Simulation summary

We ran HSE06 on FePd₃Pt₃ in Cm (using the FeCo₃Pd₃ cell parameters) and found that its net spin moment is 0.81 μ_B/atom.

We ran GAM on Co₂La₂NiPt in Imm2 and found that its net spin moment is 0.36 μ_B/atom.